Computed values

- VSe2, point defect I(Se) in a sheet, 4.17% I doping: HSE06 hybrid DFT (remark: doubtful) ionization potential 5.87 eV
- YbF3 (010) surface [No. 62], 16.9 Å thick film: SCAN+rVV10 (remark: 4f levels left out) ionization potential 9.68 eV
- MgAgCl3 [P-31m], (10-10) surface, 22.7 Å film: N12 ionization potential 7.25 eV
- GaHg2CsSe4, slab cut parallel to the (001) plane, roughly 9 angstroms thick, using the ordered phase's crystallographic axes, outermost mercury atoms replaced by cadmium: DFT (PBEsol) ionization potential 5.54 eV
- Cr2CaSrO8 (100) surface [No. 119], 11.1 Å thick film: HSEsol ionization potential 8.36 eV
- CsBr2 (110) surface [No. 139], 13.8 Å thick film: MS2 ionization potential 5.79 eV
- PdTl2ClBr3 (010) surface [No. 38], 15.2 Å thick film: DFT (PBEsol) ionization potential 4.90 eV
- Zn2HgS2Se (11-20) surface [No. 156], 9.9 Å thick film: r2SCAN meta-GGA ionization potential 5.98 eV
- In5Cl3I2 (010) surface [No. 12], 9.5 Å thick film: HSE06 hybrid DFT ionization potential 5.59 eV
- CdZn2O3 (110) surface [No. 36], 10.1 Å thick film: r2SCAN meta-GGA ionization potential 5.81 eV
- CrLiGe2O6 (001) surface [No. 15], 5.1 Å thick film: r²SCAN+rVV10 ionization potential 6.22 eV
- MoWSeTe3, point defect Va(Te)⁰ (site 1 of 3) in a sheet, supercell size: 36 atoms: WC (remark: doubtful) ionization potential 5.11 eV
- Rh2O3(II)-type In2O3 (010) surface, 5.5 Å thick film: DFT-LDA ionization potential 6.67 eV [lab value: In2O3 (Ia-3): ionisation energy 8.15 eV]
- Sn2ZrHfS8 (100) surface [No. 119], 4.2 Å thick film: SCAN+rVV10 ionization potential 6.10 eV
- AlIn4N2As3 (11-20) surface [No. 160], 7.8 Å thick film: r2SCAN meta-GGA ionization potential 5.21 eV
- ScSiSe3 [No. 148], 2D sheet, 1 layer thick: HSE12 ionization potential 6.98 eV